(CH3)2NNH2 on Mo(110) precovered with 1.7 ethylbenzene molecules per nm², 1.75 nm² cell, PhEt: ethylbenzene by rev-vdW-DF2 (remark: this method missed its lab check on clean surfaces; the search may have missed a lower arrangement of the layer; the clean surface's cell may differ in width) => E_ads − E_ads(clean surface), positive if weaker 0.48 eV
AlH(CH3)2 adsorbed on Al/Ni-terminated NiAl(110) precovered with 2.4 acac per nm², 1.64 nm² cell, acac: acetylacetonate by rev-vdW-DF2 (remark: this method missed its lab check on clean surfaces; an adsorbed state may be short-lived; the clean surface's cell may differ in width) => E_ads − E_ads(clean surface), positive if weaker 0.19 eV
Si3H8 adsorbed on Si-terminated CoSi2(111) precovered with 2.7 Me-amd per nm², 1.49 nm² cell, Me-amd: N,N'-dimethylacetamidinate by RPBE//rev-vdW-DF2 (remark: the same calculation in rev-vdW-DF2 missed its lab check on clean surfaces; the layer has a lower arrangement that the search missed; the clean surface's cell may differ in width) => E_ads − E_ads(clean surface), positive if weaker 0.19 eV
SiH3SiH2SiH2 adsorbed on Si-terminated Mo3Si(110) precovered with 7.4 Br per nm², 1.35 nm² cell by RPBE//rev-vdW-DF2 (remark: the same calculation in rev-vdW-DF2 missed its lab check on clean surfaces; an adsorbate has partly split) => E_ads − E_ads(clean surface), positive if weaker 2.39 eV
BH2 on Rh(111) + 2.5 Me-amd/nm² precoverage, 1.57 nm² cell, Me-amd: N,N'-dimethylacetamidinate by rev-vdW-DF2 (remark: this method missed its lab check on clean surfaces; the clean surface's cell may differ in width) => E_ads − E_ads(clean surface), positive if weaker -0.01 eV
Ir(MeCp)(chd) adsorbed on Ir(211) precovered with 7.7 O per nm², 1.82 nm² cell, chd: 1,3-cyclohexadiene by rev-vdW-DF2 (remark: this method missed its lab check on clean surfaces; an adsorbate's ring lies on the surface, and has nearly left its metal; an adsorbed state may be short-lived; it binds differently on the clean surface) => E_ads − E_ads(clean surface), positive if weaker 2.58 eV
Al(CH3)2 on Al/Sc-terminated Al3Sc(111) with preadsorbed Cp (3.0 nm⁻²), simulation cell of 2.03 nm² in the surface plane by RPBE//rev-vdW-DF2 (remark: the same calculation in rev-vdW-DF2 missed its lab check on clean surfaces; the surface itself rearranges; may include a further rebuilding of the surface; the clean surface's cell may differ in width) => E_ads − E_ads(clean surface), positive if weaker 0.66 eV
AlH(CH3)2 adsorbed on F-precovered (17.2 nm⁻²) Al-terminated Al3Ta(110), simulation cell of 1.4 nm² in the surface plane by r2SCAN+rVV10//rev-vdW-DF2 (remark: the same calculation in rev-vdW-DF2 missed its lab check on clean surfaces; the surface itself rearranges; an adsorbed state may be short-lived; it may split as it lands; the layer has a lower arrangement that the search missed; may include a further rebuilding of the surface; the layer is metastable; it binds differently on the clean surface) => E_ads − E_ads(clean surface), positive if weaker 1.41 eV
SiH3CH3 on iPr-amd-precovered Ni/Si-terminated NiSi(111) (1.3 iPr-amd/nm²), 1.54 nm² cell, iPr-amd: N,N'-diisopropylacetamidinate by RPBE//rev-vdW-DF2 (remark: the same calculation in rev-vdW-DF2 missed its lab check on clean surfaces; an adsorbed state may be short-lived; the clean surface's cell may differ in width) => E_ads − E_ads(clean surface), positive if weaker 0.13 eV
SiH2I on iPr-amd-precovered Co/Si-terminated CoSi(100) (1.3 iPr-amd/nm²), 1.56 nm² cell, iPr-amd: N,N'-diisopropylacetamidinate by r2SCAN+rVV10//rev-vdW-DF2 (remark: the same calculation in rev-vdW-DF2 missed its lab check on clean surfaces; the slab's lower magnetic state isn't used; the clean surface's cell may differ in width) => E_ads − E_ads(clean surface), positive if weaker -0.12 eV
NH2 on Ru(0001) + 3.1 Me-amd/nm² precoverage, 1.59 nm² cell, Me-amd: N,N'-dimethylacetamidinate by r2SCAN+rVV10//rev-vdW-DF2 (remark: the same calculation in rev-vdW-DF2 missed its lab check on clean surfaces; the clean surface's cell may differ in width) => E_ads − E_ads(clean surface), positive if weaker 0.31 eV
SiH3N(CH3)2 adsorbed on Si-terminated NiSi2(111) precovered with 15.6 Ni per nm², 1.15 nm² cell by RPBE//rev-vdW-DF2 (remark: the same calculation in rev-vdW-DF2 missed its lab check on clean surfaces; it binds differently on the clean surface) => E_ads − E_ads(clean surface), positive if weaker -1.23 eV
Ni(CH2CHCH2)Cp adsorbed on Ni-terminated δ-Ni2Si(100) (axes b < a < c) precovered with 7.6 H per nm², simulation cell of 1.05 nm² in the surface plane by optB88-vdW//rev-vdW-DF2 (remark: the same calculation in rev-vdW-DF2 missed its lab check on clean surfaces; it binds differently on the clean surface) => E_ads − E_ads(clean surface), positive if weaker 1.32 eV
Al(CH3)2 adsorbed on (110)-oriented, Al/Ir-terminated IrAl after prior adsorption of 9.8 F atoms per nm², simulation cell of 1.02 nm² in the surface plane by RPBE//rev-vdW-DF2 (remark: the same calculation in rev-vdW-DF2 missed its lab check on clean surfaces; the surface itself rearranges; an adsorbed state may be short-lived; the layer has a lower arrangement that the search missed; the search may have missed a lower arrangement of the layer; may include a further rebuilding of the surface; it binds differently on the clean surface) => E_ads − E_ads(clean surface), positive if weaker -1.22 eV
SiH2I2* on Si-terminated TaSi2(10-12) precovered by N(CH3)2* at 3.9 nm⁻², simulation cell of 1.53 nm² in the surface plane by rev-vdW-DF2 (remark: this method missed its lab check on clean surfaces; an adsorbed state may be short-lived; it may split as it lands; it binds differently on the clean surface) => E_ads − E_ads(clean surface), positive if weaker 0.77 eV
Si2H6 adsorbed on Br-precovered (6.5 nm⁻²) Si-terminated NbSi2(10-12), simulation cell of 1.53 nm² in the surface plane by rev-vdW-DF2 (remark: this method missed its lab check on clean surfaces; the surface itself rearranges; an adsorbed state may be short-lived; it may split as it lands; it binds differently on the clean surface) => E_ads − E_ads(clean surface), positive if weaker 0.64 eV